First-principles data

formula, case, method, remark, result
formation of MoOBr2* and H2O* from MoO(OH)Br2* and H* on the (001) facet of β-Mo2N terminated by both molybdenum and nitrogen, -, optB88-vdW//rev-vdW-DF2, this method puts whole depositions too far uphill, ΔE of reaction with adsorbates at infinite separation 1.52 eV
clean NiSi(010) slab (Miller indices referred to the Pnma cell with b shortest), "N atom (in C6H18N3Si; bonded to 2 C and Si; N-C 1.45 Å, N-Si 1.72 Å) of reacted SiH(NMe2)3 (split into C6H18N3Si (on Si) and H (on Ni)), surface coverage 0.89 nm⁻²", r2SCAN on r2SCAN+rVV10 geometries, "the thin slab distorts; the surface is metastable, as it has a lower form; other products may be lower", N Bader charge (ground state) -1.55 e
"Mg/Sn co-substituted AlN in the layered hexagonal phase, kept flat, with cation-site fractions of 4.17% and 4.17%, respectively", "zero stress, one Al44Mg2Sn2N48 special quasirandom structure (SQS)", LDA, not checked against measurements, lattice parameter a 3.301 Å; unit-cell edge c 4.154 Å
surface step C2H2(ads) → CHC(ads) + H(ads) on CsCl-structured RuSi(110) with mixed Ru/Si termination, -, r2SCAN+rVV10//rev-vdW-DF2, the same calculation in rev-vdW-DF2 missed its lab check, energy barrier for the surface reaction from the adsorbed initial state 1.31 eV; energy of the activated complex relative to the reactant in the gas phase -0.78 eV